{"formula": "CaCu5-type Cu5La", "case": "element: H", "xc": "r2SCAN meta-GGA", "mean binding energy of hydrogen in the interstices [eV/atom]": 0.18, "volumetric strain ΔV/V_0 due to filling with H [%]": 8.3, "number of H atoms inserted per formula unit": 3, "decomposition energy after filling with hydrogen (negative if stable) [meV per atom]": 150, "abs(ΔV) per H atom added [Å³]": 2.6}
{"formula": "GdScBi", "sg": "I4/mmm", "case": "element: H", "xc": "r2SCAN meta-GGA", "mean binding energy of hydrogen in the interstices [eV/atom]": 0.75, "volumetric strain ΔV/V_0 due to filling with H [%]": -1.4, "number of H atoms inserted per formula unit": 0.5, "decomposition energy after filling with hydrogen (negative if stable) [meV per atom]": 18, "volume increment on hydrogen uptake, ΔV/N_H [Å³]": -2.4}
{"formula": "Hf5Mn3Ir2", "sg": "R-3m", "case": "element: H", "xc": "r2SCAN meta-GGA", "mean binding energy of hydrogen in the interstices [eV/atom]": 0.48, "volumetric strain ΔV/V_0 due to filling with H [%]": 1.6, "number of H atoms inserted per formula unit": 1, "decomposition energy after filling with hydrogen (negative if stable) [meV per atom]": 71, "abs(ΔV) per H atom added [Å³]": 2.5}
{"formula": "tetragonal RhSiTh", "sg": "I41md", "case": "element: H", "xc": "r2SCAN meta-GGA", "mean binding energy of hydrogen in the interstices [eV/atom]": 0.39, "volumetric strain ΔV/V_0 due to filling with H [%]": 1.7, "number of H atoms inserted per formula unit": 0.5, "decomposition energy after filling with hydrogen (negative if stable) [meV per atom]": 50, "volume increment on hydrogen uptake, ΔV/N_H [Å³]": 2.1}
{"formula": "HoIn", "sg": "Pm-3m", "case": "element: H", "xc": "r2SCAN meta-GGA", "remark": "4f levels left out", "mean binding energy of hydrogen in the interstices [eV/atom]": 0.02, "volumetric strain ΔV/V_0 due to filling with H [%]": 30.1, "decomposition energy after filling with hydrogen (negative if stable) [meV per atom]": 332, "volume increment on hydrogen uptake, ΔV/N_H [Å³]": 5.2, "mean hydrogen binding energy in the H-filled host [eV]": 0.02}